DFT results

Crystal & Case & Functional & Remark & Result \\
\hline
HCOOH* → CHOH* + O* on Mo(110) already carrying 5.3 × 10¹⁴ I adatoms/cm² & 1.12 nm² cell & r2SCAN+rVV10//rev-vdW-DF2 & the same calculation in rev-vdW-DF2 missed its lab check on clean surfaces' barriers; any barrier to entering the layer is left out & ETS − E(gas-phase reactant) -0.92 eV \\
reaction Ir(EtCp)(chd)* → Ir(EtCp)* + chd* on Ir(111) precovered with 5.6 CO per nm² & 1.61 nm² cell, chd: 1,3-cyclohexadiene & RPBE//rev-vdW-DF2 & the barrier may be too high, as the path starts above the reactants' lowest state; any barrier to entering the layer is left out; DFT didn't follow the whole path & ETS − E(gas-phase reactant) 2.92 eV \\
reaction RhCp(CO)2* → Rh(cyclo[CCHCHCHCH])(CO)2* + H* on Rh(211) precovered with 1.7 (Cp) per nm² & 1.78 nm² cell & RPBE//rev-vdW-DF2 & the layer rearranges into a higher form than its reference, and a lower one may exist; the search may have missed a lower arrangement of the layer; the barrier may be too low, as DFT didn't follow the whole path; DFT didn't follow the whole path; the saddle is mainly another motion than the bond's breaking & ETS − E(gas-phase reactant) -0.49 eV \\
Ti(CH3)Cl3(ads) → Ti(CH2)Cl3(ads) + H(ads) on TiSi2(111) (C54 phase, Si termination, Ti precoverage 17.6 nm⁻²) & 1.36 nm² cell & r2SCAN+rVV10//rev-vdW-DF2 & the same calculation in rev-vdW-DF2 missed its lab check on clean surfaces' barriers; the program warned about an electronic state & ETS − E(gas-phase reactant) -5.30 eV \\
WO2Cl2(ads) → WOCl2(ads) + O(ads) on tetragonal WSi2(112) (Si termination, O precoverage 12.1 nm⁻²) & 1.24 nm² cell & RPBE//rev-vdW-DF2 & the barrier may be far too high, as the path may not begin at the reactant's lowest pose; the surface itself rearranges; the layer rearranges into a higher form than its reference, and a lower one may exist; may include a further rebuilding of the surface; only an estimate, as no saddle converged & ETS − E(gas-phase reactant) 1.29 eV; ETS(covered) − ETS(clean), both relative to the gas phase 1.57 eV \\
reaction AlH3(N(CH3)3)* → AlH3* + N(CH3)3* on Al-terminated Al3Ta(110) precovered with 7.2 CH3 per nm² & 1.4 nm² cell & RPBE//rev-vdW-DF2 & the layer rearranges into a lower form than its reference; only an estimate, as no saddle converged & ETS − E(gas-phase reactant) 1.16 eV; ETS(covered) − ETS(clean), both relative to the gas phase 1.45 eV \\
the reaction AlCpI2* → AlCpI* + I* on Al-terminated NiAl(100) & - & optB88-vdW//rev-vdW-DF2 & the same calculation in rev-vdW-DF2 missed its lab check & ETS − E(gas-phase reactant) -3.52 eV \\
reaction Ru(cymene)(tmm)* → Ru(tmm)* + cymene* on Ru(0001) precovered with 10.1 H per nm² & 1.59 nm² cell, cymene: p-cymene, tmm: trimethylenemethane & RPBE//rev-vdW-DF2 & the search may have missed a lower arrangement of the layer; any barrier to entering the layer is left out; DFT didn't follow the whole path & ETS − E(gas-phase reactant) 2.42 eV \\
bond scission Ni(CH2CHCH2)2* → Ni(CH2CHCH2)(CH2CCH2)* + H* on the δ-Ni2Si(100) slab (b < a < c) terminated in Ni and precovered with 22.9 Ni per nm² & 1.05 nm² cell & r2SCAN+rVV10//rev-vdW-DF2 & the same calculation in rev-vdW-DF2 missed its lab check on clean surfaces' barriers; may include the slab's own magnetism; the program warned about an electronic state; only an estimate, as no saddle converged & ETS − E(gas-phase reactant) -2.87 eV \\
dissociation of adsorbed TaCl5 into adsorbed TaCl4 and Cl on the H-covered, Si-terminated TaSi2(10-12) surface (13.8 H nm⁻²) & 1.53 nm² cell & rev-vdW-DF2 & this method missed its lab check on clean surfaces' barriers; the surface itself rearranges; any barrier to entering the layer is left out & ETS − E(gas-phase reactant) 0.02 eV \\
reaction RhF6* → RhF5* + F* on Si-terminated MnP-type RhSi(011) (axes b < a < c) precovered with 3.8 N(CH3)2 per nm² & 1.58 nm² cell & rev-vdW-DF2 & this method missed its lab check on clean surfaces' barriers; the layer rearranges into a higher form than its reference, and a lower one may exist; any barrier to entering the layer is left out & ETS − E(gas-phase reactant) -6.52 eV \\
splitting of surface-bound SiClI3 into surface-bound SiI3 and one chlorine adatom on the nickel/silicon-terminated (010) face of NiSi (b the shortest axis, c the longest) & - & RPBE//rev-vdW-DF2 & it probably has a faster way to split; only an estimate, as no saddle converged; a reactant or product has no intact minimum & ETS − E(gas-phase reactant) 0.13 eV \\